Simulation summary

crystal & space group & system & functional & remark & result \\
\hline
additional O atom in a-Ta36Si14N50 & - & in one cell, at the most stable site, with nearby atoms Si 1.66, Ta 2.09, Ta 2.40 Å away, without zero-point energy & PBEsol on rescaled r2SCAN geometries & not checked against measurements; a most stable site has a host atom moved to another place, and a lower one may have been missed; a learned potential made the glass & energy change per atom on dissolving from triplet O2 gas into the most stable site -3.90 eV \\
overall CoSi2(s) deposition reaction from CoH(PF3)4(g), 2 SiCl4(g) and 7/2 H2(g), releasing 4 PF3(g) and 8 HCl(g) & - & - & ωB97M(2) with measured sublimation enthalpies and rev-vdW-DF2's formation energy of the solid & the same calculation in ωB97M-V missed its lab check & ΔH(298 K) of reaction 8.56 eV \\
amorphous 10:1:1 indium-gallium-zinc oxide & - & In atom (bonded to 5 O at 2.03 to 2.30 Å), quenched structure 7, no defects & LAK on r2SCAN geometries & such values missed their lab check, which had only other elements; a learned potential made the glass & ¹¹⁵In NQCC (C_Q) 289 MHz \\
amorphous 2:1:2 indium-gallium-zinc oxide & - & O atom (bonded to 1 Ga and 3 Zn; 3.01 Å from the defect) at interstitial H (charge +1; as a hydroxyl; nearest metals Zn at 2.3 Å, Ga at 2.5 Å, Zn at 2.5 Å, In at 2.7 Å and Ga at 2.9 Å) & DFT-r2SCAN & such values missed their lab check; a learned potential made the glass & ¹⁷O quadrupolar coupling constant C_Q 3.09 MHz; electric-field-gradient (EFG) asymmetry η 0.73 \\
the reaction Al(C2H5)3* → Al(C2H5)2* + C2H5* on Al-terminated RuAl(100) precovered with 5.6 Cl per nm² & - & 1.07 nm² cell & r2SCAN+rVV10//rev-vdW-DF2 & the same calculation in rev-vdW-DF2 missed its lab check on clean surfaces' barriers; the search may have missed a lower arrangement of the layer & forward barrier Ea,fwd, referenced to the adsorbed reactant 0.40 eV \\
ZnTe & F-43m & Cd_Zn at the Zn core of the 30° Shockley partial dislocation, Burgers vector 1/6⟨112⟩, line along ⟨110⟩, glide plane (111), core structure: glide set, unreconstructed, one defect per 17.3 Å of line & DFT-r2SCAN & - & nearest-neighbour distance of Cd in the bulk, charge state 0 2.79 angstrom; q_Löwdin(Cd), bulk, defect charge 0 1.19 e; V_rel in bulk (charge state 0) 12.2 Å3 \\
a shorted capacitor of wurtzite AlN (0001) between O-ended IrO2(101) electrodes & - & 8 cation planes thick, rutile IrO2 strained to fit the film, single domain, polarized from bottom to top, with one N vacancy in the outermost layer at the bottom interface, one per 50 Å², neutral cell, planes counted from the interface that the polarization points away from & r2SCAN+rVV10 & not checked against measurements; an electrode reconstructed & g(EF) for cation layer 1 0.0072 per eV per cation; g(EF) for cation layer 2 0.00042 per eV per cation; g(EF) for cation layer 3 4.5e-05 per eV per cation; g(EF) for cation layer 4 7.7e-06 per eV per cation; g(EF) for cation layer 5 2.1e-05 per eV per cation; g(EF) for cation layer 6 0.00022 per eV per cation \\
gaseous Ti2(OiPr)6Cl2 in the saturated vapor over solid Ti2(OiPr)6Cl2 & - & crystallizing as discrete molecules in P43212, with Z = 4 for the primitive cell & r2SCAN-D4//rev-vdW-DF2 & the same calculation in rev-vdW-DF2 missed its lab check on differences between like compounds; melting and decomposition are ignored; this method overstates metal-organics' vapor pressures, on average over tenfold; a very soft mode may overstate the entropy and pressure & gas-phase mole fraction at the 1 Torr saturation temperature 0.00015 \\
SiH4* → SiH3* + H* on Co/Si-terminated CoSi(100) with 1.9 (EtCp) per nm² already adsorbed & - & surface cell area 1.56 nm² & harmonic transition-state theory on r2SCAN+rVV10//rev-vdW-DF2 & the same calculation in rev-vdW-DF2 missed its lab check on clean surfaces' barriers; the saddle has no imaginary mode on a rigid slab; the saddle is mainly another motion than the bond's breaking; the slab's lower magnetic state isn't used & log10 of the reverse rate coefficient in s⁻¹ per surface site at 300 °C, for unit coverages of the reacting species 7.7; log10 γ (reaction probability per gas-phase collision with the surface, no blocking by the layer, 300 °C) 0.0 \\
AlN(10-10), with one F on each top Al and one H on each top N & - & C atom (bonded to 3 H and N; one of 8 alike) of intact adsorbed Hf(NMe2)4, θ = 1.08 nm⁻² & r2SCAN ΔSCF on r2SCAN+rVV10 geometries & its lab check passed, but had no case like this & C 1s binding energy (referenced to the vacuum level of the adsorbate-free surface, calibrated to one measured line) 291.37 eV \\
β-Si3N4 & P63/m & C on Si's site next to Ti on Si's site, charge -3, spin 1/2, about C1 symmetry, nucleus: Si with 4 N at 1.70 to 1.76 Å, 2.95 Å from the atom with the most spin & PBEsol on HSE06 geometries & - & Voronoi atomic spin population ρ 0.002 electrons \\
amorphous phase of TiO2 & - & one H2O molecule, at one cell's bottleneck, in a ring of 7 Ti and 7 O atoms, centred 1.6 Å from the nearest atom of the undisturbed glass, closest contact H to O 1.48 Å & transition-state theory on r2SCAN+rVV10 & not checked against measurements; a learned potential made the glass; bonds of the glass change; for the intact gas, which may also react with the glass; a lower path may be missing; uncertain by an order of magnitude or more; a real film may be far more permeable & log_10 of the 200 °C dilute-gas permeability through that cell, expressed in mol s⁻¹ m⁻¹ Pa⁻¹ -33.4; log_10 of the 400 °C dilute-gas permeability through that cell, expressed in mol s⁻¹ m⁻¹ Pa⁻¹ -28.3 \\
a-Ga-Zn-O (cation ratio Ga:Zn = 1:1) & - & O atom (neighbours Ga at 1.81 Å (which has 4 O), Zn at 1.90 Å (4 O), Zn at 1.99 Å (4 O)), quenched sample no. 6, free of defects, convolved with a 1 eV broadening function, energies calibrated on the observed peak of ZnO & r2SCAN with half a core hole & such values missed their lab check; a learned potential made the glass & onset energy of the oxygen K-edge NEXAFS spectrum at the 0.25 Mb level 532.34 eV; O K-edge XAS intensity-weighted average energy (IWAE, 528–548 eV) 538.90 eV; energy position E_max of the only O K-edge XAS maximum 536.6 eV \\
Ni3Si & Pm-3m & interstitial Cl, another low site, Cl next to 6 Ni and 2 Si, host Ni displaced off the lattice sites, 1.24 Å from the nearest ideal Ni site & r2SCAN+rVV10 on rescaled r2SCAN geometries & not checked against measurements; the small cell strains the interstitial, raising its energy & energy relative to the most stable r2SCAN site (Cl with 6 Ni neighbors) excluding zero-point energy 0.01 eV \\
initially bare α-MoO3(010), after replacing 3.1 O per nm² by S & - & reaction O(surface) + H2S(g) → S(surface) + H2O(g), 1.29 nm² cell & HSE06//r2SCAN+rVV10 & not checked against measurements; the slab may be too thin & mean energy of reaction for building up this coverage from zero -0.06 eV; average reaction energy from 1.5 per nm² to this coverage -0.06 eV \\
Al(CH3)3_ad on the RhAl(110) facet terminated by both Al and Rh and already bearing PF3 at a surface density of 3.0 nm⁻² & - & surface cell area 1.01 nm² & r2SCAN+rVV10//rev-vdW-DF2 & the same calculation in rev-vdW-DF2 missed its lab check on clean surfaces; a bond is so stretched that an adsorbate may be little more than its pieces; an adsorbed state may be short-lived & adsorption energy E_ads (negative = bound) -1.56 eV; change in adsorbate binding energy from the clean surface (positive = weakened, negative = strengthened) 0.11 eV \\
monoclinic ZrO2 & - & Pb-on-Zr substitution (PbZr), charge +1, spin 1/2, about C1 symmetry, nucleus: Pb with 7 O at 2.09 to 2.49 Å, part of the defect, 2.49 Å from the atom with the most spin & PBEsol on HSE06 geometries & the isotropic part lacks core polarization & Fermi-contact hyperfine coupling of ²⁰⁷Pb -226 MHz; anisotropic ²⁰⁷Pb hyperfine constant b (A∥ = a + 2b) 2.12 MHz \\
BaTiO3/BaZrO3 superlattice (perovskite structure, (111) orientation) & - & alternating layers 2 and 2 cation planes thick, mechanically free & DFT-PBEsol & not checked against measurements & energy measured from the phase-separated perovskites 0.5 BaTiO3 + 0.5 BaZrO3 34.3 meV per formula unit \\
antiferrodistortive SrTiO3 & - & Ti vacancy (VTi), spin-polarized, total moment 1 μB at charge state -3 and 0 μB at charge state -4 & DD-r2SCAN + one-dimensional multiphonon theory with HSE06 coupling & one charge is never the lowest (negative U); depends on the cell's size; may include a distortion of the host itself; such values missed their lab check badly, and real capture can be far faster & direct NMP electron capture cross section, 300 K, charge state -3 8.3e-19 cm² \\
a Si dangling bond (backed by three O) near the interface of SiO2 on Si(110) & - & 4.3 Å into the amorphous SiO2 from interface 2, total charge 0, reaction: Si-H + HF → Si-F + H2 & DFT-HSE06 & one path at one site in one model; the reactants have a lower arrangement; not checked against measurements & energy of the reaction's starting structure, taking the isolated uncharged passivated site plus HF in vacuum as zero 0.20 eV \\
PtAl2 & Fm-3m & free-standing 0.56 nm diameter [110] nanowire, 6 atoms per repeat, as Al4Pt2, 300 K, current along the wire & DFT-r2SCAN & not checked against measurements; partly reconstructed from the ideal cut; very sensitive to the Fermi level & conductance in the ballistic limit 3.61 G₀; area-normalized ballistic conductance 1.14 ×10¹⁵ S/m²; ballistic conductance per unit area relative to bulk 1.28; relative conductivity σ/σ_bulk (constant-τ approximation, same τ for both) 0.838 \\
Be-doped polar orthorhombic HfO2 (Pca2₁) with Be on 3.12% of cation sites and charge-compensating vacancies on 1.56% of O sites & - & in-plane lattice fixed to the polar phase's (001) plane at +2% biaxial strain, most stable orientation of this phase, one Hf31BeO63 special quasirandom structure & r2SCAN+rVV10 & not checked against measurements & smallest pseudocubic lattice constant 4.966 angstrom; intermediate axis length of the pseudocubic unit cell 5.133 angstrom; longest pseudocubic lattice parameter 5.336 angstrom \\
α-quartz SiO2(0001) with 9.7 geminal silanols per nm² & - & band of the bend of OH bonded to Si (mixed with the rock of CH3 bonded to Si; the lower in wavenumber of 2 such; one mode per cell) at the reacting site after the step O-H* + SiMe3(NMe2) → O-SiMe3* + HNMe2, cell area 1.4 nm² & r2SCAN+rVV10 & not checked against measurements; the product may have lower forms & IR intensity per cell from the dynamic dipole normal to the surface 23 km/mol \\
thermal ALD of MoSi2 on Mo/Si-terminated tetragonal MoSi2(110) from MoBr4, then SiHCl3, then H2 & - & doses: 10 Pa for 2 s then 100 Pa for 10 s then 100 Pa for 10 s, with 5 s purges & a mean-field microkinetic model on optB88-vdW//rev-vdW-DF2 (worse than guessing on published processes) & this model missed its lab check; growth from the precursor alone may be false; some by-products' volatility is assumed; a dose's limit may be the assumed depth at some temperatures & lower bound of the atomic layer deposition temperature window, scanned over 50–400 °C 125 °C \\